DFT results

TlTaTi2 (Fm-3m) / r2SCAN / B_0: 121 GPa
Er6C3Te2 (C2/m) / r2SCAN / B_0: 82 GPa
Zr2GeTe (R3m) / r2SCAN / B_0: 102 GPa
Mg2GeO4 (P-3m1) / r2SCAN / B_0: 120 GPa [experiment: Mg2GeO4 (phase not stated): bulk modulus 179 GPa]